Compound & Space group & Case & Theory & Remark & Electron affinity [eV] \\
\hline
AgBS2 & C2/c & (001)-oriented surface, film thickness 6.9 Å & DFT-r2SCAN & - & 3.85 \\
c-BP & - & (110)-oriented surface, film thickness 14.4 Å & r2SCAN+rVV10 & - & 5.12 \\
ZnPbF6 & R-3 & (10-10) surface, 7.6 Å film & DFT-PBEsol & - & 7.80 \\
CaGe2As2 & R-3m & two-dimensional (2D) nanosheet, 1-layer-thick film & HSEsol & - & 3.56 \\
MnO2 & - & film with its surfaces parallel to the (001) planes, approximately 10 Å thick & DFT-r2SCAN & not the ground state & 6.95 \\
AgAlSe2 & P42/m & (101) surface, 12.9 Å film & HSEsol & - & 3.16 \\
NbSiC2 & Pmn21 & (100)-oriented surface, film thickness 6.3 Å & r2SCAN+D3(BJ)-ATM & - & 4.16 \\
Ga4AlAs3Sb2 & R3m & (11-20) surface, 6.2 Å film & DFT-PBEsol & - & 4.83 \\